gaseous Si(O)H⁺, singlet, rearranged, cation of: hydridooxosilicon
functional: ωB97X-D3(BJ)
ZPE correction: 0.358 eV

gaseous Al(C5Me5)Me2, name: dimethyl(pentamethylcyclopentadienyl)aluminium
functional: ωB97X-D3(BJ)
ZPE correction: 8.035 eV

gaseous VCl⁺, quartet, cation of: vanadium monochloride
functional: ωB97X-D3(BJ)
ZPE correction: 0.031 eV
harmonic vibrational frequency: 503 1/cm

gaseous SnCl(NMe2)⁺, doublet, cation of: chloro(dimethylamido)tin
functional: ωB97X-D3(BJ)
remark: a structure keeps a stray imaginary mode
ZPE correction: 2.209 eV

gaseous TeO(OH)2⁺, doublet, cation of: dihydroxooxotellurium
functional: ωB97X-D3(BJ)
ZPE correction: 0.787 eV
ω_min (harmonic): 156 1/cm
highest harmonic frequency ω_max: 3775 1/cm

gaseous ZrCl3(NHMe)⁻, doublet, anion of: trichloro(methylamido)zirconium
functional: ωB97X-D3(BJ)
ZPE correction: 1.523 eV

gaseous MoCl4(OH)⁻, triplet, anion of: tetrachloro(hydroxo)molybdenum
functional: ωB97X-D3(BJ)
ZPE correction: 0.525 eV
ω_min (harmonic): 79 1/cm
highest harmonic frequency ω_max: 3755 1/cm

gaseous Ni(NH2)⁺, triplet, cation of: amidonickel
functional: ωB97X-D3(BJ)
ZPE correction: 0.653 eV

gaseous Ge(O)Me2, name: dimethyloxogermanium
functional: ωB97X-D3(BJ)
ZPE correction: 2.066 eV

gaseous BF3(thf)⁺, doublet, in loosely held pieces, cation of: trifluoro(tetrahydrofuran)boron
functional: ωB97X-D3(BJ)
ZPE correction: 3.478 eV

gaseous LaBr2(NH2)⁻, doublet, anion of: amidodibromolanthanum
functional: ωB97X-D3(BJ)
ZPE correction: 0.657 eV
ω_min (harmonic): 39 1/cm
highest harmonic frequency ω_max: 3618 1/cm

gaseous SnOF⁻, singlet, anion of: fluorooxotin
functional: ωB97X-D3(BJ)
ZPE correction: 0.090 eV

gaseous ZrCp⁻, triplet, anion of: (cyclopentadienyl)zirconium
functional: ωB97X-D3(BJ)
ZPE correction: 2.252 eV

gaseous Ru(PhEt)(dmbd)⁺, doublet, cation of: (2,3-dimethylbutadiene)(ethylbenzene)ruthenium
functional: ωB97X-D3(BJ)
ZPE correction: 8.330 eV

gaseous InMe(NHMe)⁺, singlet, cation of: methyl(methylamido)indium
functional: ωB97X-D3(BJ)
ZPE correction: 2.457 eV

gaseous Se(NH2)(OiPr)⁻, doublet, anion of: amido(isopropoxo)selenium
functional: ωB97X-D3(BJ)
ZPE correction: 3.310 eV

gaseous SnCl2(OiPr), name: dichloro(isopropoxo)tin
functional: ωB97X-D3(BJ)
ZPE correction: 2.741 eV

gaseous As(tBu)⁺, doublet, rearranged, cation of: (tert-butyl)arsenic
functional: ωB97X-D3(BJ)
ZPE correction: 3.266 eV

gaseous PH2(SH), name: (sulfanyl)phosphine
functional: ωB97X-D3(BJ)
ZPE correction: 0.753 eV
ω_min (harmonic): 225 1/cm
highest harmonic frequency ω_max: 2762 1/cm

gaseous TiOF⁺, singlet, cation of: fluorooxotitanium
functional: ωB97X-D3(BJ)
ZPE correction: 0.145 eV

gaseous TaF4(OSiMe3)⁻, doublet, anion of: tetrafluoro(trimethylsiloxo)tantalum
functional: ωB97X-D3(BJ)
ZPE correction: 3.353 eV

gaseous Zr(OMe)3, name: trimethoxozirconium
functional: ωB97X-D3(BJ)
ZPE correction: 3.387 eV

gaseous BFBr⁻, singlet, anion of: bromofluoroboron
functional: ωB97X-D3(BJ)
ZPE correction: 0.101 eV

gaseous Si(OMe)⁻, triplet, anion of: methoxosilicon
functional: ωB97X-D3(BJ)
ZPE correction: 1.113 eV
ω_min (harmonic): 102 1/cm
highest harmonic frequency ω_max: 3026 1/cm